{"formula": "TiSi2", "sg": "Fddd", "case": "free-standing 0.5 nm thick (111) film, with a the shortest axis and c the longest, 8 atomic layers, both faces Si-terminated and cut 0.28 Å above the next Si layer, 300 K, current along [10-1]", "xc": "r2SCAN", "remark": "not checked against measurements; partly reconstructed from the ideal cut", "ballistic-limit G/W [G₀/nm]": 3.30, "ballistic Landauer conductance per cross-sectional area G/A [×10¹⁵ S/m²]": 0.516, "ballistic G/A as a fraction of the bulk value": 0.886, "conductivity ratio σ/σ_bulk assuming equal, constant relaxation times": 0.602}
{"formula": "amorphous 1:3:2 indium-gallium-zinc oxide", "case": "Ga atom (bonded to 4 O; 3.87 Å from the defect) at an O vacancy holding one H (charge -1; as H on metal; the missing O was bonded to 3 Ga; nearest metals Ga at 1.4 Å, In at 2.1 Å, Zn at 2.4 Å, Ga at 3.3 Å and Ga at 3.4 Å)", "xc": "r2SCAN", "remark": "not checked against measurements; a learned potential made the glass; metals trap two of the electrons, and in HSE06 such forms are almost never as stable as charge +1; without the cell's charged background, about 0.2 eV higher per unit of positive charge; with the core hole its sign may differ", "ΔE_B(Ga 1s, initial state) with respect to the pristine-film Ga average [eV]": -0.11, "initial-state Ga 1s core-level binding energy shift relative to the same atom in the defect-free structure [eV]": -0.20}
{"formula": "amorphous Si3N4 with 4.3 NH2 and 4.3 NH per nm²", "case": "bis(2,4-dimethylpentadienyl)ruthenium adsorbed on a full inhibitor layer of acetic acid (bound by AcOH + NH2* → C2H3O2* + NH3; 4.3 per nm²), less one molecule per cell,, 1.16 nm² cell", "xc": "ωB97M-V//r²SCAN+rVV10", "remark": "not checked against measurements; one patch of a glass that a learned potential made; the slab has a lower form", "E_ads of the molecule (negative = bound) [eV]": -1.06}
{"formula": "a-Al₂O₃ (7.2 OH/nm²)", "case": "reaction C2H5S* + H2 → EtSH + H* at a full inhibitor layer of ethanethiol (bound by EtSH + OH* → C2H5S* + H2O; 4.5 per nm²), 1.11 nm² supercell", "xc": "r²SCAN+rVV10", "remark": "this method missed its lab check on layers' densities and losses; one patch of a glass that a learned potential made; the slab has a lower form", "reaction energy from the separated reactants to the adsorbed products [eV]": 0.62, "ΔE_rxn (separated reactants → separated products) [eV]": 1.36, "ΔE_des (gaseous product) [eV]": 0.73}
{"formula": "V_O in TaN(001)/a-HfO₂/TaN(001) with 4.8 additional O/nm²", "case": "interface 1, 2.0 Å from the electrode's outermost plane, site bonded to 2 Hf and 1 Ta, 8.0×10¹³ /cm²", "xc": "r2SCAN", "remark": "one site in one model; includes another atom's leaving its site; only metastable here", "Bader electrons gained by the electrode from the defect": 1.16, "shortest Ta-Hf distance across the vacancy [angstrom]": 3.66}
{"formula": "Al(C₂H₅)Cl* dissociation into AlCl* and C₂H₅* on the Al/Rh-terminated RhAl(110) surface", "xc": "r²SCAN+rVV10//rev-vdW-DF2", "remark": "the same calculation in rev-vdW-DF2 missed its lab check", "activation barrier relative to the adsorbed reactant [eV]": 0.44}
{"formula": "HfNi₂Si₂", "sg": "I4/mmm", "case": "r2SCAN-relaxed structure", "xc": "PBEsol + Boltzmann transport with a constant mean free path", "remark": "not checked against measurements", "orbital MR (B ⊥ I, Bλ = 100 T nm, three-axis average) [%]": 0.77, "orbital MR (B ⊥ I, Bλ = 1000 T nm, three-axis average) [%]": 25, "orbital Δρ_∥/ρ_0 averaged over three axes at Bℓ = 100 T·nm [%]": 0.38, "orbital Δρ_∥/ρ_0 averaged over three axes at Bℓ = 1000 T·nm [%]": 16}
{"formula": "C₂H₂(ads) on Si-terminated WSi₂(112), tetragonal phase", "xc": "rev-vdW-DF2", "remark": "this method missed its lab check", "adsorption energy, with more negative values meaning stronger binding [eV]": -2.27, "formation energy relative to CH₄(g) and H₂(g) [eV]": 2.23}
{"formula": "clean monoclinic HfO₂(1̄11)", "case": "ordered monolayer of the amine C8H19N (R-NH2 → RNH2*, R = octyl)", "xc": "rev-vdW-DF2", "remark": "not checked against measurements; a small difference, which magnifies errors", "ΔE per added molecule (2.29 → 4.58 molecules/nm², ΔE < 0 favorable) [eV]": -1.3}
{"formula": "clean (110) facet of W", "case": "reaction C6H18NSi2* + H2O → SiMe3(NHSiMe3) + OH* at a full inhibitor layer of hexamethyldisilazane (bound by SiMe3(NHSiMe3) → Si2C6H18N* + ½ H2; 2.0 per nm²), 1.48 nm² periodic slab, gas held at 10 Pa", "xc": "transition-state theory on optB88-vdW//r²SCAN+rVV10", "remark": "r2SCAN+rVV10 missed its lab check on layers' densities and losses; some of the layer's molecules broke further as it was packed", "−k_B d ln k_des/d(1/T) of the gaseous product at 250 °C [eV]": 1.08, "250 °C desorption rate constant of the gaseous product, as log10(k/s⁻¹)": 8.3}
{"formula": "perovskite SrTiO3 with 6 Hf for Ti in 8 formula units", "case": "one quasi-random cell, stress-free, space group P21, pseudocubic axes a ≤ b ≤ c", "xc": "r²SCAN+rVV10", "remark": "not checked against measurements; the cell is polar, so this may be a frozen ferroelectric's response; omits the quantum motion that keeps real SrTiO3 non-polar; includes local shifts around the defects", "ionic contribution to the polarization based on formal charges [μC/cm2]": 5.8}
{"formula": "aqueous species Zr(C₂H₆O₇P₂)(H₂O)₆²⁺", "case": "square antiprismatic, singlet, ligand bound by 2 phosphoryl O, protonated at alcohol O and phosphoryl O ×2; ligand, in any protonation state: 1-hydroxyethane-1,1-diphosphonate", "xc": "B3LYP-D4/C-PCM with no outer waters", "bond distance d(O–H) for the H with the most positive atomic charge [angstrom]": 0.972, "vibrational ZPE [kJ/mol]": 684.3, "Zr coordination number": 8}
{"formula": "a-SiO₂ (4.1 OH/nm²)", "case": "bis(cyclopentadienyl)cobalt adsorbed on a full inhibitor layer of (dimethylamino)trimethylsilane (bound by SiMe3(NMe2) + H* → SiC3H9* + C2H7N; 2.8 per nm²), less one molecule per cell,, 1.45 nm² supercell", "xc": "transition-state theory on r²SCAN+rVV10", "remark": "not checked against measurements; one patch of a glass that a learned potential made; the slab has a lower form; with estimated vibrations", "Arrhenius parameter E_a of molecular desorption at 250 °C [eV]": 0.61, "log10 of the attempt frequency for molecular desorption in s⁻¹ at 250 °C": 16.2, "log10 of the rate constant for non-dissociative desorption in s⁻¹ at 150 °C": 8.9, "log10 of the rate constant for non-dissociative desorption in s⁻¹ at 250 °C": 10.3, "log10 of the rate constant for non-dissociative desorption in s⁻¹ at 350 °C": 11.2}
{"formula": "Ni₅Al₃", "sg": "Cmmm", "case": "in the setting with a < b", "xc": "PBEsol + Boltzmann transport", "remark": "the same calculation in r2SCAN missed its lab check", "ρ_a(373 K), phonon-limited [μΩ-cm]": 15.0, "electron-phonon resistivity at 373 K along [010] [μΩ-cm]": 23.6, "ρ_ph along the c axis at 373 K [μΩ-cm]": 14.6, "direction-averaged phonon-limited resistivity at 373 K [μΩ-cm]": 16.9}
{"formula": "La₄Si₄I₃", "sg": "C2/m", "case": "r2SCAN-optimized geometry with lattice parameters b < c < a", "xc": "HSE06", "remark": "without dispersion, so weakly bound layers or chains may lie too far apart", "ρ×λ figure of merit (constant mean free path, from the isotropic average of the conductivity tensor) [×10⁻¹⁶ Ω m²]": 79.6}
{"formula": "amorphous InGaZnO4", "case": "O atom (bonded to 1 In and 3 Zn; 2.53 Å from the defect) at an O vacancy (charge +2; the missing O was bonded to 2 In, 1 Ga and 1 Zn; nearest metals In at 2.3 Å, Zn at 2.4 Å, In at 2.5 Å, Ga at 2.8 Å and Zn at 3.3 Å)", "xc": "r2SCAN", "remark": "not checked against measurements; a learned potential made the glass; without the cell's charged background, about 0.2 eV higher per unit of positive charge; with the core hole its sign may differ", "ΔE_B(O 1s, initial state) with respect to the pristine-film O average [eV]": 0.57, "initial-state O 1s core-level binding energy shift relative to the same atom in the defect-free structure [eV]": 0.63}